Calculated properties

MoCl5/Si2Cl6/H2 thermal ALD of MoSi2 on Mo/Si-terminated tetragonal MoSi2(110), doses: 10 Pa for 2 s then 100 Pa for 10 s then 100 Pa for 10 s, with 5 s purges by a mean-field microkinetic model on r2SCAN+rVV10//rev-vdW-DF2 (worse than guessing on published processes) (remark: this model missed its lab check; some by-products' volatility is assumed; no growth of MoSi2; that may be false, as this functional puts deposition too far uphill; the amount may depend on the film's assumed reach) => net Mo growth per cycle at 400 °C 0.0078 atoms/nm², net Si growth per cycle at 400 °C 0.016 atoms/nm²